We ran PET-OMat-S (machine-learned potential) on Ni3In (space group I4/mmm, tetragonal) (remark: without LO-TO splitting) and found that its ω_max(Γ) is 251 cm-1.